MoSi2 in I4/mmm, free-standing 2.94 nm thick (110) film, 13 atomic layers, with 5.6 O atoms/nm² adsorbed in an ordered layer on the top face / PBEsol on rescaled r2SCAN geometries (remark: not checked against measurements) / oxygen adsorption energy ΔE<sub>ads</sub> per adatom (referenced to ½ O<sub>2</sub>, negative if favorable, without zero-point correction) -3.25 eV
PtAl in P213, free-standing 1.22 nm thick (100) film, 10 atomic layers, both faces Al/Pt-terminated and cut 0.92 Å above the next Al/Pt layer, with 4.2 O atoms/nm² adsorbed in an ordered layer on the top face / PBEsol on rescaled r2SCAN geometries (remark: not checked against measurements) / oxygen adsorption energy ΔE<sub>ads</sub> per adatom (referenced to ½ O<sub>2</sub>, negative if favorable, without zero-point correction) -2.74 eV